Calculated properties

Formula  Symmetry  Theory  net magnetic moment μ [μB/atom]
Y3BN3F3  P63/m  DFT-r2SCAN  0.00
ZnCrO4  #63  r2SCAN+rVV10  0.00